Computed values

## TlMgCl3 (Pm-3m)
r2SCAN+rVV10 results
remark: without LO-TO splitting
highest phonon wavenumber at q = 0 (without LO–TO splitting): 302 cm-1